Simulation summary

Hf6N5 (space group C2/m), (110)-oriented surface, 4.6 Å film by DFT-PBEsol => mean density of states in a window of roughly ±0.2 eV centred on E_F 0.619 states/eV per atom
YScCu2Ga2 (space group P-3m1), (11-20)-oriented surface, 8.5 Å film by HSE12 => mean density of states in a window of roughly ±0.2 eV centred on E_F 0.322 states/eV per atom
Co2ZrGe2 (space group I4/mmm), (100)-oriented surface, 7.5 Å film by HISS+SOC (remark: doubtful: the cells may be in different spin or electronic states, so their differences needn't come from the stated change) => mean density of states in a window of roughly ±0.2 eV centred on E_F 0.425 states/eV per atom
Pd2CuIn4 (space group R-3m), (10-11)-oriented surface, 7.3 Å film by DFT-r2SCAN => mean density of states in a window of roughly ±0.2 eV centred on E_F 0.408 states/eV per atom
Ta3NbP4 (space group Imm2), (100)-oriented surface, 8.2 Å film by DFT-HSE06 => mean density of states in a window of roughly ±0.2 eV centred on E_F 0.202 states/eV per atom
MgRuCoSi (space group F-43m), (110)-oriented surface, 10.3 Å film by DFT-r2SCAN => mean density of states in a window of roughly ±0.2 eV centred on E_F 0.637 states/eV per atom
Zr2InAl (space group I-4m2), (100)-oriented surface, 10.4 Å film by DFT-r2SCAN => mean density of states in a window of roughly ±0.2 eV centred on E_F 0.786 states/eV per atom
anticotunnite Mg2Si, (001)-oriented surface, 12.0 Å film by EV93 => mean density of states in a window of roughly ±0.2 eV centred on E_F 0.194 states/eV per atom
Ti8Si (space group I4/mmm), (100)-oriented surface, 12.9 Å film by WC => mean density of states in a window of roughly ±0.2 eV centred on E_F 1.263 states/eV per atom
EuRh2Ge2 (space group I4/mmm), (100) surface, 4.1 Å film by DFT-HSE06 (remark: doubtful) => mean density of states in a window of roughly ±0.2 eV centred on E_F 0.401 states/eV per atom
AgSn4Se5 (space group I4/m), (110)-oriented surface, 6.5 Å film by DFT-r2SCAN => mean density of states in a window of roughly ±0.2 eV centred on E_F 0.372 states/eV per atom
Au2AgInSb (space group P3m1) by DFT (LDA) => mean density of states in a window of roughly ±0.2 eV centred on E_F 0.369 states/eV per atom
Ag6Al (space group I4/mmm) by DFT-PBEsol => mean density of states in a window of roughly ±0.2 eV centred on E_F 0.264 states/eV per atom
Co3Pt4Ni (space group I4/mmm), (100)-oriented surface, 9.4 Å film by HISS => mean density of states in a window of roughly ±0.2 eV centred on E_F 0.244 states/eV per atom, spin polarisation in the vicinity of the Fermi level -16.79 %, maximum site-projected spin moment 2.754 μB
CoCu2Al4, (100) film, about 12 Å thick (on the ordered crystal's own axes), with Mg for the outermost Al by DFT-PBEsol => mean density of states in a window of roughly ±0.2 eV centred on E_F 0.554 states/eV per atom
MgTiZn2 (space group Fm-3m), (110)-oriented surface, 8.9 Å film by DFT-PBEsol (remark: doubtful) => mean density of states in a window of roughly ±0.2 eV centred on E_F 0.798 states/eV per atom